DFT results

* elemental silicon-I, S(Si)-S(Si) associate, charge +1, spin 1/2, about D3d symmetry, nucleus: Si with 4 Si at 2.35 to 2.36 Å, 4.51 Å from the atom with the most spin, mean of 6 alike: DD-PBE0 on HSE06 geometries (remark: probably depends on the cell's size; sensitive to the k-mesh; the isotropic part lacks core polarization) isotropic ²⁹Si hyperfine coupling a -7.67 MHz, axial ²⁹Si hyperfine coupling b (A∥ = a + 2b) -0.06 MHz
* amorphous In-Zn-O with In:Zn = 1:2, Zn atom (bonded to 4 O; to 3 O without the defect; 3.96 Å from the defect) at an O vacancy (charge 0; the missing O was bonded to 1 In and 3 Zn; nearest metals Zn at 1.7 Å, In at 2.4 Å, Zn at 2.4 Å, Zn at 2.7 Å and Zn at 3.0 Å): HSE06 on r²SCAN geometries (remark: such values missed their lab check; a learned potential made the glass) quadrupole coupling C_Q of ⁶⁷Zn 19.8 MHz
* H-covered GaN(000-1) surface, reaction InCH3(g) + H* → InH(CH3)* (insertion in a surface bond) at a surface N atom, H on 3 of every 4 surface atoms, 1.05 nm² slab cell: r²SCAN+rVV10 length of the new In-N bond in the product 2.28 Å, length of the new In-H bond in the product 1.75 Å
* gas-phase abstraction by OH from the copper aminoalkoxide Cu(dmap)2, yielding Cu(CH3N(CH3)CHCH(CH3)O)(dmap) and H2O, dmap: 1-dimethylamino-2-propoxide: transition-state theory with Eckart tunneling on PBE0-D3(BJ)//ωB97X-D3(BJ) (remark: not checked against measurements; spin-contaminated; overstated, as the saddle lies below the reactants) log10 of the rate constant in cm³ molecule⁻¹ s⁻¹ (100 °C, high-pressure limit) -11.0, log10 of the rate constant in cm³ molecule⁻¹ s⁻¹ (200 °C, high-pressure limit) -11.6, log10 of the rate constant in cm³ molecule⁻¹ s⁻¹ (300 °C, high-pressure limit) -11.9, log10 of the rate constant in cm³ molecule⁻¹ s⁻¹ (400 °C, high-pressure limit) -12.2
* CH2OH on the (111) surface of iridium precovered with 3.9 CO species per nm², supercell area of 1.03 nm²: r²SCAN+rVV10//rev-vdW-DF2 (remark: the same calculation in rev-vdW-DF2 missed its lab check on clean surfaces) formation energy (against CH4(g), H2O(g) and H2(g)) 0.83 eV, change in adsorption energy from the clean surface (positive if weaker) 0.15 eV
* clean MgO(100) surface, ordered monolayer of the phosphonic acid C10H6F17O3P (R-PO(OH)2 → RPO3H* + H*, R = 1H,1H,2H,2H-perfluorodecyl, H* on a surface anion), grafting density 2.84 molecules/nm², 1 per simulation cell: rev-vdW-DF2 (remark: this kind of calculation missed its lab check; such changes were mostly too negative) change in work function on coating (the step in the vacuum level, with no band bending) 1.11 eV
* bare β-Si3N4(10-10), C atom (bonded to 3 H and Si; C-Si 1.87 Å) of intact adsorbed SiMe3(NMe2), coverage 0.76 per nm²: HSE06 ΔSCF on r²SCAN+rVV10 geometries (remark: not checked against measurements; a bond of the surface opens) core-level C 1s binding-energy shift (relative to C bonded to 3 H and Si in gaseous SiMe3(NMe2)) 1.17 eV
* zinc-blende indium(III) phosphide, Pt(In), net charge +1, S = 1 spin state, roughly Cs-symmetric: hybrid DFT (HSE06) (remark: the ground state is unsure) net spin on all the In atoms 0.26 electrons, net spin on all the P atoms 1.15 electrons, net spin on all the Pt atoms 0.60 electrons
* Re/1H-NbS2 monolayer with one upper-face S monovacancy (one Re atom, no substrate), adsorbed state for incidence from below: rev-vdW-DF2 Bader charge of Re 0.40 e, Hirshfeld moment of Re 0.00 μB, net spin moment 0.0 μB, shortest Re-S distance 2.25 Å, shortest Re-Nb distance 2.70 Å
* an O vacancy near the interface of Al2SiO5 on GaN(0001), 1.5 Å into the amorphous Al2SiO5 from interface 2, the N face, (000-1), of GaN against Al2SiO5, at a site bonded to 2 Al + 1 Si: HISS (remark: one site in one model; shallow levels aren't counted; the defect moves or rebonds away from this site; its rebonding leaves an atom further out short of a bond; a lower structure may be missing) stable charge with the Fermi level at the VBM of GaN 2 e, stable charge with the Fermi level at the CBM of GaN 0.00 e
* hydroxylated monoclinic HfO2(-111), with 2.3 terminal OH and 2.3 bridging OH per nm², C atom (in a molecule with no bond to the surface; bonded to 2 H and 2 C; one of 2 alike) of intact adsorbed Ru(EtCp)2, coverage 0.76 per nm²: HSE06 ΔSCF on r²SCAN+rVV10 geometries (remark: not checked against measurements) core-level C 1s binding-energy shift (relative to C bonded to 2 H and 2 C in gaseous Ru(EtCp)2) -0.24 eV
* a-InGaZnO (In:Ga:Zn = 1:2:1), Ga atom (with a share of the trapped electrons; neighbours O at 1.95, 2.01 and 2.14 Å; nearest metal Zn at 2.51 Å; 1.68 Å from the defect) at an O vacancy (charge 0; the missing O was bonded to 1 In, 1 Ga and 1 Zn; nearest metals Ga at 1.7 Å, Zn at 1.7 Å, In at 2.9 Å, Ga at 3.1 Å and Ga at 3.2 Å): HSE06 on r²SCAN geometries (remark: such values missed their lab check; a learned potential made the glass; includes a lasting rearrangement of the glass) quadrupole coupling C_Q of ⁷¹Ga -35.0 MHz, field-gradient asymmetry η 0.71
* Ti3AlC(001)/amorphous HfO2/Ti3AlC(001), O atom (bonded to 1 Ti at 2.01 Å and 2 Hf at 2.02 to 2.16 Å; 2.8 Å from the defect's centre; 2.2 Å into the amorphous HfO2 from the electrode's outer plane) at C on O's site (0.4 Å outside the electrode's outer plane) in a stack: PBEsol ΔSCF on r²SCAN geometries (remark: atoms' shifts narrowly missed their lab check; one small model of the interface; includes a wider rearrangement of the stack; atoms move off their sites; the stack's own moments are left out; the shift's zero is unsure by a few tenths of an eV) core-level O 1s binding-energy shift (relative to the mean line 3 to 5.5 Å from the metal in the amorphous HfO2 without the defect) -0.58 eV, initial-state part of the O 1s shift (relative to the mean line 3 to 5.5 Å from the metal in the amorphous HfO2 without the defect) -0.19 eV, final-state (screening) part of the O 1s shift (relative to the mean line 3 to 5.5 Å from the metal in the amorphous HfO2 without the defect) -0.39 eV
* unpassivated (110) face of rutile-structured SnO2, ordered monolayer of the carboxylic acid C12H24O2 (R-COOH → RCOO* + H*, R = undecyl, H* on a surface anion), grafting density 4.66 molecules/nm², 2 per simulation cell: rev-vdW-DF2 (remark: not checked against measurements; sensitive to the slab's thickness; not every molecule is bonded to the surface; protons moved, so the layer isn't quite the equation's product) reaction energy per molecule (from the uncoated surface and the gas, negative if favourable) -2.66 eV, reaction energy per area (from the uncoated surface and the gas, negative if favourable) -12.4 eV/nm²
* Pt(001)/P4mm-BaTiO3(001)/Pt(001) junction in short circuit, 17 cation planes thick, ending in TiO2, fcc Pt strained to fit the film, abrupt single-domain model, with Nb in place of all the outermost cations at its top interface, polarized toward the top interface, reached by spontaneous reversal from the opposite polarity: PBEsol on r²SCAN+rVV10 geometries (remark: the same calculation in HSE06 missed its lab check) electron barrier (interface that the polarization points away from) 0.31 eV, electron barrier (interface that the polarization points toward) 0.49 eV, hole barrier (interface that the polarization points away from) 1.53 eV, hole barrier (interface that the polarization points toward) 1.34 eV
* a single In adatom at an A step (with a square microfacet) of Pd(111): transition-state theory on PBEsol (remark: the same calculation in r2SCAN+rVV10 missed its lab check on barriers; the prefactor is assumed, and may be tenfold off) rate per path of descending the step by exchange (25 °C) 12000 s⁻¹, rate per path of descending the step by exchange (100 °C) 490000 s⁻¹, rate per path of descending the step by exchange (250 °C) 3.5e+07 s⁻¹, rate per path of descending the step by exchange (400 °C) 3.8e+08 s⁻¹